Calculated properties

With DFT (PBEsol), we obtain for a (110)-oriented surface of TiNiAg (I4mm) (t_film = 11.2 Å) a specific surface energy of 1.79 J m⁻².
With DFT-LDA, we obtain for a (100)-oriented surface of VGa3 (I4/mmm) (t_film = 5.5 Å) (remark: doubtful: it includes the strain energy of another functional's geometry) a specific surface energy of 1.88 J m⁻².